First-principles data

When Al on Ir's site in IrO2 (P42/mnm) is calculated with DFT-r2SCAN (remark: not checked against measurements), the E_sol(Al), μ_Al = E_bulk(Al), μ_Ir = E_bulk(Ir) is -5.64 eV.

We ran r²SCAN+rVV10 on an inhibitor layer of 1,3-diisopropylimidazol-2-ylidene (bound by IiPr → C9H15N2* + ½ H2) on bare (110) face of molybdenum (in-plane cell area 1.54 nm²) (remark: this method missed its lab check on layers' densities and losses; its electronic state is in doubt) and found that its stepwise reaction energy per added molecule for a coverage increase from 2 to 2.6 molecules/nm² is 0.93 eV.

We ran r²SCAN+rVV10 on the rutile phase of TiO2 (P42/mnm phase in a (001) film, misfit strain um = -3%, referred to ideal rutile axes a ≤ b) (remark: not checked against measurements; from finite fields, so perhaps 2-3% low) and found that its optical dielectric constant along the a axis is 6.55, its electronic dielectric constant ε∞ along b is 6.55 and its electronic (ion-clamped) permittivity along c is 7.48.

We ran DFT-r2SCAN on an O atom (bonded to 1 In, 1 Ga and 2 Zn; to 1 Ga and 2 Zn without the defect; 3.56 Å from the defect) at an O vacancy (charge +2; the missing O was bonded to 1 In, 2 Ga and 1 Zn; nearest metals In at 2.4 Å, Ga at 2.5 Å, Zn at 2.5 Å, Ga at 2.7 Å and Ga at 3.3 Å) in low-density amorphous InGaZnO4 (5.53 g/cm³) (remark: not checked against measurements; a learned potential made the glass; without the cell's charged background, about 0.2 eV higher per unit of positive charge; with the core hole its sign may differ) and found that its initial-state chemical shift of the O 1s binding energy from its mean in the defect-free film is -0.12 eV and its ΔEB(O 1s, initial state) with respect to the same site in the defect-free cell is 0.06 eV.

When methoxo(methyl)bis(methylcyclopentadienyl)hafnium adsorbed on a full inhibitor layer of butylphosphonic acid (bound by BuPO3H2 + OH* → PC4H10O3* + H2O; 3.3 per nm²), less one molecule per cell, on a-HfO2 (6.7 OH/nm²) (in-plane cell area 1.19 nm²) is calculated with ωB97M-V//r²SCAN+rVV10 (remark: not checked against measurements; one patch of a glass that a learned potential made), the molecular adsorption energy (negative if bound) is -1.24 eV.

We ran optB88-vdW//rev-vdW-DF2 on cyclo[C(C(CH)(CH2))CH(O)CHC(C)CHCH]* → cyclo[C(C(C)(CH2))CH(O)CHC(C)CHCH]* + H* on Ru(0001) (remark: the same calculation in rev-vdW-DF2 missed its lab check) and found that its activation energy from the adsorbed reactant is 0.49 eV.

When single Ta atom on unsupported 1H-phase MoS2 monolayer with a pore left by removing one Mo and its full shell of six S is calculated with HSE06+rVV10 on r²SCAN+rVV10 geometries (remark: the same calculation in r2SCAN+rVV10 missed its lab check; the empty opening is metastable), the E_sheet + E_free atom − E_sheet+atom at the most stable site is 9.42 eV, the energy at the penetration transition state, referenced to the free atom is -8.86 eV, the lowest-energy-site energy with respect to an adatom on the pristine monolayer is -6.50 eV and the saddle-point energy for permeation through the sheet, relative to an adatom on the pristine sheet is -5.93 eV.

When a surface Si atom (bonded to 3 O, and to F of the adsorbate; 1.5 Å below the adsorbate-free surface's top heavy atom) beside reacted XeF2 (split into FXe (on O) and F (on Si)) on dried amorphous SiO2 substrate with exposed, strained silicon sites and 1.4 × 10¹⁴ free OH groups per cm² (at a coverage of 0.69/nm²) is calculated with r²SCAN ΔSCF on r²SCAN+rVV10 geometries (remark: its lab check passed, but had no case like this; one small patch, and a learned potential made the glass; the surface is metastable, as it has a lower form; other products may be lower), the Si 2p3/2 XPS binding energy referred to the vacuum level of the surface before adsorption and calibrated to a single measured peak is 109.37 eV, the XPS chemical shift of Si 2p3/2 from the substrate component is 0.56 eV, the initial-state Si 2p3/2 chemical shift referenced to the substrate signal is 0.25 eV and the final-state relaxation term in BE(Si 2p3/2) − BE(substrate Si 2p3/2) is 0.31 eV.

When an F atom (in CF2; bonded to C; one of 2 alike) of reacted CF2 (inserted into a surface Si-Si bond) on Si(100)-(2×1) with two Cl atoms per dimer, one at each end (at a coverage of 0.85/nm²) is calculated with PBEsol ΔSCF on r²SCAN+rVV10 geometries (remark: other products may be lower), the F 1s XPS binding energy referred to the vacuum level of the surface before adsorption and calibrated to a single measured peak is 691.41 eV.

We ran PBEsol with a finer k-mesh on r²SCAN+rVV10 geometries on a shorted capacitor of polar (Pca21) Hf0.5Zr0.5O2 (001) on W(110) and under Mo(110) (8 cation planes thick, ordered alloy, bcc W and bcc Mo strained to fit the film, abrupt single-domain model, polarization counted from cubic fluorite) (remark: not checked against measurements) and found that its energy of the up-polarized state relative to the down-polarized state is 0.15 J/m^2.

We ran HSE06 on r²SCAN geometries on a single Na atom inserted into an amorphous SiN:H network with 20 at.% H (EF halfway between the valence and conduction band edges) (remark: not checked against measurements; the glass is a bond-switching model; the guest binds to a flaw of the glass in some cells) and found that its charge state with the lowest formation energy is 1 e.

We ran r²SCAN+rVV10 on interstitial As in cristobalite-like GeSe2 (I-42d) (remark: this charge state isn't settled) and found that its closest arsenic–selenium distance, charge state 0 is 2.38 Å, its closest arsenic–germanium distance, charge state -1 is 2.43 Å and its closest arsenic–germanium distance, charge state -2 is 2.43 Å.

We ran r²SCAN+rVV10 on the etch step (*N)2(*NH)Si(OH) + H2O(g) → (*N)2Si(OH)2···*NH2 (H2O adding across the Si-N back bond (to *NH)) on NH2/NH-terminated β-Si3N4(0001) (6.0 NH2/nm², 6.0 NH/nm²) (A_cell = 1.50 nm²) and found that its equilibrium length of the product's new Si-O bond is 1.76 Å and its equilibrium length of the product's new N-H bond is 1.03 Å.

We ran HSE06 on r²SCAN geometries on rhombohedral lithium tantalum oxide LiTaO3 (R3c, rhombohedral) (LiNbO3-type crystal, [1-100] shear loading on (11-20), cell otherwise free to relax) (remark: the same calculation in r2SCAN missed its lab check; in r2SCAN an instability sets in before the peak) and found that its estimated ideal shear strength (ISS) at the peak strain from r2SCAN is 11.1 GPa.

We ran PBE0-D3(BJ) on r²SCAN+rVV10 geometries on the reaction Hf-O + HF → Hf-F + H-O of one molecule with one Hf-O bond in a-HfAl2O5 (one site picked for a low TS, d(Hf–O) = 2.12 Å, CN(attacked Hf) = 6 O, CN(leaving O) = 2 Al + 1 Hf, angles to the bond at O = 100°, 106°) (remark: a learned potential made the glass; the molecule falls apart with no barrier; the attacked bond doesn't fully break) and found that its calculated Γ-point band gap of the product supercell is 6.52 eV.

When an adlayer of CH3 on Si/Ti-terminated Ti5Si3(0001) (1.44 nm² cell) is calculated with rev-vdW-DF2 (remark: the program warned about an electronic state), the φ (coverage 0.7 nm⁻²) is 4.37 eV, the q_Bader per adsorbate (average, 0.7 nm⁻²) is -0.67 e, the φ (coverage 5.6 nm⁻²) is 3.81 eV, the q_Bader per adsorbate (average, 5.6 nm⁻²) is -0.66 e, the φ (coverage 6.9 nm⁻²) is 3.69 eV and the q_Bader per adsorbate (average, 6.9 nm⁻²) is -0.66 e.